First-principles data

According to HSE, tetragonal titanium orthosilicate (space group I-4m2, tetragonal) has an E_f of -3.0 eV per atom.

At the r2SCAN+rVV10 level, MgNi4Sb (space group F-43m) shows an E_f of -0.1 eV per atom.

According to HSE, tetragonal Sc-Zn-Cd compound Sc3Zn2Cd (space group P4/mmm, tetragonal) (remark: doubtful: it includes the strain energy of another functional's geometry) has an E_f of -0.4 eV per atom.

At the rVV10 level, monoclinic lead mercury sulfide (PbHgS2) (space group C2/m, monoclinic) shows an E_f of -0.4 eV per atom.